First-principles data

B₄OsPu in Cmmm, no. 65, Ru replacing Os, 1 out of 4 | DFT (LDA) (remark: not the ground state; doubtful: it includes the strain energy of another functional's geometry) | substitution energy E_sub: -0.27 eV